* LaV(PO4)2 (C2, #5), absolute temperature 300 K: r²SCAN+U third-order force as a percentage of the second-order force for classical thermal displacements 13, percent 4-phonon contribution to τ⁻¹ of heat-carrying phonons 9, Wigner coherence term as a percentage of total κL 11
* Cr2VS4 (C2/m, #12), absolute temperature 600 K: DFT (r2SCAN) intragrain lattice thermal conductivity along a for a grain size of 100 nm 3.6 W/mK, grain-interior phonon thermal conductivity parallel to b at 100 nm grain size 5.6 W/mK, lattice thermal conductivity along the c axis within a single 100 nm grain 4.5 W/mK